Q: What does ωB97M-V/C-PCM//B3LYP-D4 give for the aqueous cleavage of the Si-C bond of Si(OH)3-C≡CH (a cluster model of a low-k film, as made or after a plasma) by OH⁻ (with 3 extra explicit water molecules and 1 M etchant, via an associative route) (remark: this method missed its lab check; the change with temperature is unreliable)?
A: The log10 of the Eyring rate constant per bond (s⁻¹) at 80 °C and 1 M etchant is 4.5.

Q: What does PBE0-D3(BJ)/SMD//B3LYP-D4 give for the aqueous cleavage of the Si-H bond of Si(SiH3)3-H (a cluster model of silicon) by OH⁻ with N(CH3)4⁺ (3 additional explicit water molecules, 1 M preassociated etchant, associative pathway) (remark: this method missed its lab check; the change with temperature is unreliable)?
A: The log10(k_Eyring/s⁻¹) per bond at 80 °C with 1 mol/L pre-associated etchant is 0.6.

Q: What does DLPNO-CCSD(T)/CBS//B3LYP-D4 plus ωB97M-V/SMD solvation give for the aqueous oxidation of the Si-H bond of Si(OH)2F-H by H2O2 (3 further explicit waters, etchant at 1 mol/L, multistep oxidation) (remark: this method missed its lab check; the change with temperature is unreliable)?
A: The log10 of the Eyring rate constant per bond (s⁻¹) at 80 °C and 1 M etchant is -4.7.

Task: estimate the r²SCAN-D4/SMD//B3LYP-D4 result for Si(SiH3)3-Cl + HF2⁻ (Si-Cl cleavage in water, cluster model of halogen-etched Si) (direct mechanism with no adduct intermediate, 3 additional explicit waters, etchant concentration 1 mol/L) (remark: this method missed its lab check; the change with temperature is unreliable; rough, as its top isn't a saddle).
Answer: log10 of the Eyring rate constant per bond (s⁻¹) at 80 °C and 1 M etchant 2.5

Q: What does PBE0-D3(BJ)/SMD//B3LYP-D4 give for the breaking of the Ga-O bond in a cluster model of Ga2O3, Ga(OH)2(H2O)-OGa(OH)2(H2O), on reaction with HBr in the aqueous phase (extra explicit H2O: 3, etchant: 1 mol/L, preassociated, pathway: metal binds incoming ligand first) (remark: this method missed its lab check; the change with temperature is unreliable; the metal has fewer neighbors than in many solids, so may react far more easily than its film; the metal may hold too few waters; ωB97M-V's barriers on metals are below measured ones; forms with a further bridge, which can be much lower, were left out)?
A: The log10(k_Eyring/s⁻¹) per bond at 80 °C with 1 mol/L pre-associated etchant is 7.0.

Q: What does ωB97M-V/C-PCM//B3LYP-D4 give for the aqueous cleavage of the Si-O bond of Si(CH3)3-OSiH3 (a cluster model of a low-k organosilicate) by NH2OH (by its O) (with 3 extra explicit water molecules and 1 M etchant, via an associative route) (remark: this method missed its lab check; the change with temperature is unreliable)?
A: The log10 of the Eyring rate constant per bond (s⁻¹) at 80 °C and 1 M etchant is -8.0.

Q: What does PBE0-D3(BJ)/SMD//B3LYP-D4 give for Si-Br bond breaking in SiH3-Br (etch species: HF2⁻, solvent: water) (with 3 extra explicit water molecules and 1 M etchant, via an associative route) (remark: this method missed its lab check; the change with temperature is unreliable; rough, as its top isn't a saddle)?
A: The log10 of the Eyring rate constant per bond (s⁻¹) at 80 °C and 1 M etchant is 7.4.

Q: What does PBE0-D3(BJ)/SMD//B3LYP-D4 give for the aqueous oxidation of the Si-H bond of Si(GeH3)(SiH3)(OH)-H (a cluster model of SiGe) by HO2⁻ (3 further explicit waters, etchant at 1 mol/L, multistep oxidation) (remark: this method missed its lab check; the change with temperature is unreliable)?
A: The log10 of the Eyring rate constant per bond (s⁻¹) at 80 °C and 1 M etchant is 4.5.

Q: What does ωB97M-V/C-PCM//B3LYP-D4 give for the aqueous cleavage of the Si-O bond of SiH2(OH)-OSiH3 (a cluster model of hydrogen silsesquioxane) by acid hydrolysis with H3O⁺ (with 3 extra explicit water molecules and 1 M etchant, via an associative route) (remark: this method missed its lab check; the change with temperature is unreliable; probably too high, as the hydronium must stay beside the bond)?
A: The log10 of the Eyring rate constant per bond (s⁻¹) at 80 °C and 1 M etchant is -0.2 and the log10 of the Eyring rate constant per bond (s⁻¹) at 160 °C and 1 M etchant is 0.4.

Q: What does LC-ωPBE-D3(BJ)/SMD//B3LYP-D4 give for the ring opening of Si(OH)2O(SiH2O), a cluster model of strained SiO2, by HF2⁻ in aqueous solution at the Si–O bond of Si(OH)2-O (with 3 extra explicit water molecules and 1 M etchant, via an associative route) (remark: this method missed its lab check; the change with temperature is unreliable)?
A: The log10 of the Eyring rate constant per bond (s⁻¹) at 80 °C and 1 M etchant is 7.3.

Task: estimate the LC-ωPBE-D3(BJ)/SMD//B3LYP-D4 result for the aqueous cleavage of the Si-O bond of Si(CH2Cl)(OH)2-OSiH3 (a cluster model of a low-k film or a silane's monolayer) by H3PO4 (with 3 extra explicit water molecules and 1 M etchant, via an associative route) (remark: this method missed its lab check; the change with temperature is unreliable).
Answer: log10 of the Eyring rate constant per bond (s⁻¹) at 80 °C and 1 M etchant -0.4 and log10 of the Eyring rate constant per bond (s⁻¹) at 160 °C and 1 M etchant -0.1

Q: What does r²SCAN-D4/SMD//B3LYP-D4 give for the aqueous oxidation of the Si-Si bond of SiH2-Si on an edge of a ten-atom cage cut from silicon and capped with H, as on a (100) face (a cluster model of silicon) by peracetic acid (single-step oxidation in 1 M etchant, 3 extra water molecules treated explicitly) (remark: this method missed its lab check; the change with temperature is unreliable)?
A: The log10 of the Eyring rate constant per bond (s⁻¹) at 80 °C and 1 M etchant is 0.1.

Task: estimate the r²SCAN-D4/SMD//B3LYP-D4 result for the aqueous cleavage of the Zn-O bond of Zn(OH)(H2O)2-OGa(OH)2(H2O) (a cluster model of an oxide of In, Ga, Zn or Sn, such as IGZO or ITO) by H2O2 (keeping its O-O bond) (microsolvated by 3 extra waters, 1 mol/L etchant, metal binds the entering ligand first) (remark: this method missed its lab check; the change with temperature is unreliable; the metal has fewer neighbors than in many solids, so may react far more easily than its film; the metal may hold too few waters; ωB97M-V's barriers on metals are below measured ones; forms with a further bridge, which can be much lower, were left out).
Answer: log10 of the Eyring rate constant per bond (s⁻¹) at 80 °C and 1 M etchant 10.4

Q: What does LC-ωPBE-D3(BJ)/SMD//B3LYP-D4 give for the aqueous cleavage of the Si-N bond of Si(NHSiH3)2F-NHSiH3 (a cluster model of silicon nitride) by H2O2 (keeping its O-O bond) (with 3 extra explicit water molecules and 1 M etchant, via an associative route) (remark: this method missed its lab check; the change with temperature is unreliable; ωB97M-V's Si-N barriers are far below those from measured etch rates)?
A: The log10 of the Eyring rate constant per bond (s⁻¹) at 80 °C and 1 M etchant is 0.4.

Task: estimate the ωB97M-V/C-PCM//B3LYP-D4 result for Si–Si bond rupture in aqueous medium with NH2O⁻ as the etching species (silicon represented by the cluster Si(SiH3)2(OH)–SiH3) (with 3 extra explicit water molecules and 1 M etchant, via an associative route) (remark: this method missed its lab check; the change with temperature is unreliable).
Answer: log10 of the Eyring rate constant per bond (s⁻¹) at 80 °C and 1 M etchant 7.5

Task: estimate the ωB97M-V/C-PCM//B3LYP-D4 result for the aqueous cleavage of the Si-H bond of Si(SiH3)2(OH)-H (a cluster model of silicon) by HF2⁻ (3 further explicit waters, etchant at 1 mol/L, associative path) (remark: this method missed its lab check; the change with temperature is unreliable).
Answer: log10 of the Eyring rate constant per bond (s⁻¹) at 80 °C and 1 M etchant 3.3

Q: What does r²SCAN-D4/SMD//B3LYP-D4 give for the aqueous oxidation of the Si-Si bond of Si(GeH3)(SiH3)(OH)-SiH3 (a cluster model of SiGe) by HO2⁻ (microsolvated by 3 additional H2O, c(etchant) = 1 mol/L, oxidation in multiple steps) (remark: this method missed its lab check; the change with temperature is unreliable)?
A: The log10 of the Eyring rate constant per bond (s⁻¹) at 80 °C and 1 M etchant is 7.1.

Q: What does LC-ωPBE-D3(BJ)/SMD//B3LYP-D4 give for the aqueous cleavage of the Si-N bond of Si(OH)3-NHSiH3 (a cluster model of silicon nitride) by water (helped by NH3) (3 further explicit waters, etchant at 1 mol/L, associative path) (remark: this method missed its lab check; the change with temperature is unreliable; ωB97M-V's Si-N barriers are far below those from measured etch rates)?
A: The log10 of the Eyring rate constant per bond (s⁻¹) at 80 °C and 1 M etchant is 2.1.

Task: estimate the LC-ωPBE-D3(BJ)/SMD//B3LYP-D4 result for the aqueous cleavage of the Hf-O bond of HfF3-OSi(OH)3 (a cluster model of a silicate of Hf) by acid hydrolysis with H3O⁺ (3 additional explicit water molecules, 1 M etchant, hydrolysis) (remark: this method missed its lab check; the change with temperature is unreliable; the metal has fewer neighbors than in many solids, so may react far more easily than its film; the metal may hold too few waters; ωB97M-V's barriers on metals are below measured ones; forms with a further bridge, which can be much lower, were left out).
Answer: log10 of the Eyring rate constant per bond (s⁻¹) at 80 °C and 1 M etchant 8.1 and log10 of the Eyring rate constant per bond (s⁻¹) at 160 °C and 1 M etchant 8.9

Task: estimate the r²SCAN-D4/SMD//B3LYP-D4 result for the aqueous cleavage of the Ge-Ge bond of Ge(OGeH3)3-GeH3 (a cluster model of germanium under its native oxide) by water (pure water, 3 explicit water molecules added, via the associative pathway) (remark: this method missed its lab check; the change with temperature is unreliable; ωB97M-V's barriers for Ge and SiGe are far above those from measured etch rates).
Answer: common logarithm of the transition-state theory (TST) rate per bond per second in pure water at 80 °C -9.7 and common logarithm of the transition-state theory (TST) rate per bond per second in pure water at 160 °C -7.3

Task: estimate the LC-ωPBE-D3(BJ)/SMD//B3LYP-D4 result for the aqueous cleavage of the Si-O bond of Si((CH2)3NH2)(OH)2-OSiH3 (a cluster model of a low-k film or a silane's monolayer) by HF2⁻ (with 3 extra explicit water molecules and 1 M etchant, via an associative route) (remark: this method missed its lab check; the change with temperature is unreliable).
Answer: log10 of the Eyring rate constant per bond (s⁻¹) at 80 °C and 1 M etchant 3.6

Q: What does r²SCAN-D4/SMD//B3LYP-D4 give for the aqueous cleavage of the In-O bond of In(OH)2(H2O)-OGa(OH)2(H2O) (a cluster model of an oxide of In, Ga, Zn or Sn, such as IGZO or ITO) by HF (microsolvated by 3 extra waters, 1 mol/L etchant, metal binds the entering ligand first) (remark: this method missed its lab check; the change with temperature is unreliable; the metal has fewer neighbors than in many solids, so may react far more easily than its film; the metal may hold too few waters; ωB97M-V's barriers on metals are below measured ones; forms with a further bridge, which can be much lower, were left out)?
A: The log10 of the Eyring rate constant per bond (s⁻¹) at 80 °C and 1 M etchant is 7.0.

Q: What does PBE0-D3(BJ)/SMD//B3LYP-D4 give for H3PO4 attack on cluster-modeled low-k organosilicate (Si(CH3)3-OH) in water with Si-O bond rupture (direct mechanism with no adduct intermediate, 3 additional explicit waters, etchant concentration 1 mol/L) (remark: this method missed its lab check; the change with temperature is unreliable; a structure keeps a stray imaginary mode)?
A: The log10 of the Eyring rate constant per bond (s⁻¹) at 80 °C and 1 M etchant is -2.2 and the log10 of the Eyring rate constant per bond (s⁻¹) at 160 °C and 1 M etchant is -0.9.

Q: What does PBE0-D3(BJ)/SMD//B3LYP-D4 give for hydrolysis of the Ge–O bond in the GeO2 cluster model Ge(OGeH3)(OH)2-OGeH3 by H2O in aqueous solution (pure water, 3 explicit water molecules added, via the associative pathway) (remark: this method missed its lab check; the change with temperature is unreliable)?
A: The common logarithm of the transition-state theory (TST) rate per bond per second in pure water at 80 °C is 2.2 and the common logarithm of the transition-state theory (TST) rate per bond per second in pure water at 160 °C is 2.3.

Q: What does LC-ωPBE-D3(BJ)/SMD//B3LYP-D4 give for the aqueous cleavage of the Ge-H bond of GeH(GeH3)2-H (a cluster model of germanium) by OH⁻ (4 further explicit waters, etchant at 1 mol/L, direct path with no adduct) (remark: this method missed its lab check; the change with temperature is unreliable; ωB97M-V's barriers for Ge and SiGe are far above those from measured etch rates)?
A: The log10 of the Eyring rate constant per bond (s⁻¹) at 80 °C and 1 M etchant is -6.9.

Q: What does ωB97M-V/C-PCM//B3LYP-D4 give for the aqueous cleavage of the Si-O bond of Si(OPO(OH)2)(OSiH3)2-OSiH3 (a cluster model of SiO2) by F⁻ (3 further explicit waters, etchant at 1 mol/L, associative path) (remark: this method missed its lab check; the change with temperature is unreliable)?
A: The log10 of the Eyring rate constant per bond (s⁻¹) at 80 °C and 1 M etchant is 10.1.

Q: What does ωB97M-V/C-PCM//B3LYP-D4 give for the aqueous Ge(OH)3-OSi(OH)3 + H3PO4 reaction (Ge–O cleavage, SiGe oxide cluster model) (with 3 extra explicit water molecules and 1 M etchant, via an associative route) (remark: this method missed its lab check; the change with temperature is unreliable)?
A: The log10 of the Eyring rate constant per bond (s⁻¹) at 80 °C and 1 M etchant is 5.4 and the log10 of the Eyring rate constant per bond (s⁻¹) at 160 °C and 1 M etchant is 4.4.

Task: estimate the LC-ωPBE-D3(BJ)/SMD//B3LYP-D4 result for the aqueous cleavage of the Si-Si bond of SiH2(SiH3)-SiH3 (a cluster model of silicon) by H3PO4 (3 further explicit waters, etchant at 1 mol/L, direct path with no adduct) (remark: this method missed its lab check; the change with temperature is unreliable).
Answer: log10 of the Eyring rate constant per bond (s⁻¹) at 80 °C and 1 M etchant -9.8 and log10 of the Eyring rate constant per bond (s⁻¹) at 160 °C and 1 M etchant -7.4

Q: What does LC-ωPBE-D3(BJ)/SMD//B3LYP-D4 give for the aqueous cleavage of the Si-Si bond of SiH-Si under the dimer of a nine-atom cage cut from Si(100) and capped with H (a cluster model of silicon) by water (3 further explicit waters, in pure water, direct path with no adduct) (remark: this method missed its lab check; the change with temperature is unreliable)?
A: The common logarithm of the transition-state theory (TST) rate per bond per second in pure water at 80 °C is -9.3 and the common logarithm of the transition-state theory (TST) rate per bond per second in pure water at 160 °C is -6.8.

Q: What does LC-ωPBE-D3(BJ)/SMD//B3LYP-D4 give for the aqueous cleavage of the Si-O bond of Si(OH)3-OSi(OH)3 (a cluster model of SiO2) by water (4 further explicit waters, in pure water, associative path) (remark: this method missed its lab check; the change with temperature is unreliable)?
A: The common logarithm of the transition-state theory (TST) rate per bond per second in pure water at 80 °C is -0.7 and the common logarithm of the transition-state theory (TST) rate per bond per second in pure water at 160 °C is -0.4.

Task: estimate the ωB97M-V/C-PCM//B3LYP-D4 result for the aqueous cleavage of the Si-O bond of Si(OSiH3)(OH)2-OH (a cluster model of SiO2) by HF2⁻ (3 further explicit waters, etchant at 1 mol/L, associative path) (remark: this method missed its lab check; the change with temperature is unreliable).
Answer: log10 of the Eyring rate constant per bond (s⁻¹) at 80 °C and 1 M etchant 4.1

Task: estimate the r²SCAN-D4/SMD//B3LYP-D4 result for the aqueous oxidation of the Si-Si bond of Si(OSiH3)(SiH3)(OH)-SiH3 (a cluster model of silicon with oxygen) by HO2⁻ (microsolvated by 3 additional H2O, c(etchant) = 1 mol/L, oxidation in multiple steps) (remark: this method missed its lab check; the change with temperature is unreliable).
Answer: log10 of the Eyring rate constant per bond (s⁻¹) at 80 °C and 1 M etchant 7.9